Calculations on intact adsorbed Mo(C6H6)2 on amorphous SiO2 with 4.1 OH per nm² (coverage 0.69 per nm²) with r2SCAN on r2SCAN+rVV10 geometries (remark: one small patch, and a learned potential made the glass; the surface is metastable, as it has a lower form) yield a shift of the vacuum level by the adsorbate (relative to the adsorbate-free surface) of -0.33 eV. With r2SCAN on r2SCAN+rVV10 geometries, we obtain for intact adsorbed HfF4 on Al2O3 (amorphous, 7.2 surface OH per nm²) (coverage 0.90 per nm²) (remark: one small patch, and a learned potential made the glass; the surface is metastable, as it has a lower form; a bond of the surface opens) a shift of the vacuum level by the adsorbate (relative to the adsorbate-free surface) of 1.16 eV. With r2SCAN on r2SCAN+rVV10 geometries, we obtain for intact adsorbed HfCl4 on bare monoclinic HfO2(-111) (coverage 0.76 per nm²) (remark: partly dissociated, with a bond stretched by over 18%) a shift of the vacuum level by the adsorbate (relative to the adsorbate-free surface) of 0.83 eV. With r2SCAN on r2SCAN+rVV10 geometries, we obtain for reacted C2H4 (turned into C2H5 (with H from the slab, on Si)) on H-capped Si(110) with H bonded 1:1 to the top-layer Si atoms (coverage 0.80 per nm²) (remark: other products may be lower) a shift of the vacuum level by the adsorbate (relative to the adsorbate-free surface) of -0.16 eV. With r2SCAN on r2SCAN+rVV10 geometries, we obtain for intact adsorbed NH3 on bare β-Si3N4(0001) (coverage 0.67 per nm²) (remark: the surface is metastable, as it has a lower form) a shift of the vacuum level by the adsorbate (relative to the adsorbate-free surface) of -0.64 eV. Calculations on the adsorbed product of the step O-H* + O-GaMe2* → (O)2GaMe* + CH4 (earlier: GaMe3 binds at O-H and loses Me as CH4) on InGaZnO4 (amorphous, 6.9 surface OH per nm²) (coverage 0.86 per nm²) with r2SCAN on r2SCAN+rVV10 geometries (remark: one small patch, and a learned potential made the glass; the surface is metastable, as it has a lower form; the product may have lower forms) yield a shift of the vacuum level by the adsorbate (relative to the adsorbate-free surface) of 0.15 eV.